First-principles data

crystal & space group & system & functional & result \\
\hline
NbS$_2$Cl$_2$ & C2/m, no. 12 & 2D sheet, 2 layers & PBE+D3(BJ) & energy of cleavage 0.3 J m-2 \\
Si2CGe & P3m1 & (11-20) surface, 3.4 Å film & DFT (PBEsol) & WF 4.5 eV \\
SrCdZnAs$_2$ & P3m1, no. 156 & (11-20) surface plane, 8.6 Å film & DFT (PBEsol) & theoretical minimum direct band gap 0.572 eV \\
CoPtNi & P3m1, no. 156 & (11-20) surface plane, 5.2 Å film & DFT (PBEsol) & magnetization M 1.0 μ_B/atom \\